Computed values

ordered W0.6Mo0.4 [C2/m, #12], under biaxial strain of +2% in the (010) plane, other dimensions fixed by GGA-PBE (remark: doubtful) -> elastic strain energy 24.15 meV per atom
Al10Ni3Rh2 [P4/mmm, #123], under biaxial strain of +1.5% in the (001) plane by PET-OMat-S (machine-learned potential) -> elastic strain energy 4.436 meV per atom, avg. in-plane stress (+ = tension) 2.852 GPa
Al2GaBP4 [Pm, #6], under biaxial strain of +1% in the (001) plane by GGA-PBE -> elastic strain energy 1.673 meV per atom, avg. in-plane stress (+ = tension) 1.493 GPa
SnGeSe4 [P2/m], +2% uniaxial strain along [001] by PBE+D3(BJ) -> elastic strain energy 2.726 meV per atom, stress along the uniaxial loading direction (positive for tension) 1.752 GPa